Calculated properties

monoclinic La2Pd3PtAgGa3 (space group Cm), -3% biaxial strain in the (001) plane | DFT-PBEsol | volume 18.8 Å³/atom
tetragonal vanadium ruthenium germanide (VRu4Ge3) (space group I4/mmm) | BEEF-vdW | density of states within about 0.2 eV of the Fermi level 0.525 states/eV per atom | spin polarisation near the Fermi level 72.14 % | largest spin moment on one atom 0.800 μB
PtCo4Pd (space group P3m1), on the lattice of FeCo4Pd | SCAN+rVV10 | theoretical band gap 0.00 eV
BeHg3TeSe3 (space group Cm) | PET-OMat-S+D3(BJ) (machine-learned potential) | volume 27.2 Å³/atom
monoclinic magnesium vanadium iodide (MgVI4) (space group C2/m), spins parallel | r2SCAN+D3(BJ) | volume 33.5 Å³/atom
monoclinic Hg2Zn2Se3Te (space group C2), on the lattice of Cd2Zn2Se3Te | vdW-DF-C09 | theoretical smallest direct gap 0.150 eV
tetragonal vanadium iron germanide (V4Fe5Ge) (space group P4/mmm) | DFT-PBEsol | formation energy -0.20 eV/atom
trigonal Cd5ZnSe5Te (space group P3) | DFT-r2SCAN | electron effective mass 0.10 m_e
rhombohedral MnGe3S2Te2 (space group R-3m) | PBEsol+DMFT | largest lasting moment of a d shell in the paramagnet 4.794 μB | largest instantaneous moment of a d shell 4.816 μB
trigonal Sn7Si2C3 (space group P3m1) | DFT-r2SCAN | formation energy 0.57 eV/atom
Ti2MoGe2Si4 (space group C222), -1.5% biaxial strain in the (100) plane | DFT-r2SCAN | lattice constant a 4.782 Å | lattice constant b 8.148 Å | lattice constant c 6.450 Å | density 5.937 g/cm³ | mean distance to the nearest neighbour 2.516 Å | shortest distance from Ge to its first shell of neighbours 2.555 Å
CdI2-type hafnium ditelluride, +0.75% shear strain between [1-100] and [11-20] | DFT (LDA) | density of states within about 0.2 eV of the Fermi level 0.303 states/eV per atom | mean Fermi velocity 5.574 10⁵ m/s | energy relative to the unstrained cell 0.179 meV/atom | shear stress 0.272 GPa